First-principles data

Calculations on Co2MnFe (No. 123) with DFT-PBEsol (remark: doubtful) yield an energy of mixing from CoFe and CoMn in the Pm-3m structure of -2.641 meV/atom. Calculations on Co4MnFe3 (Im-3m) with PBEsol+SOC (remark: doubtful: it includes the strain energy of another functional's geometry) yield an energy of mixing from CoFe and CoMn in the Pm-3m structure of -10.23 meV/atom.